Compound	Symmetry	Case	Theory	out-of-plane strain ε⊥ for the (0001) orientation [%]
ilmenite-type ZnGeO3	R-3	-1.2% biaxial strain in the (0001) plane	r2SCAN meta-GGA	0.900
vanadium disulfide (VS2)	R-3m	(0001) biaxial strain, ε = +1.6%	r²SCAN+D3(BJ)	0.171
MgCd2S3	P-3m1	+4.5% biaxial strain in the (0001) plane	r2SCAN meta-GGA	-3.331
BaTiP2S8	P-3	(0001) biaxial strain, ε = +1.5%	r2SCAN meta-GGA	-0.957
Sc2AlN3	P-3m1	+1.6% biaxial strain in the (0001) plane	r2SCAN meta-GGA	-0.587
Ti2CSi	P6_3/mmc	(0001) biaxial strain, ε = +1.5%	r2SCAN meta-GGA	-0.881
PbSi3Ge4	R3m	(0001) biaxial strain, ε = -0.75%	r2SCAN meta-GGA	0.428
MgPb2Se3	P-3m1	(0001) biaxial strain, ε = -1.2%	DFT (PBEsol)	1.187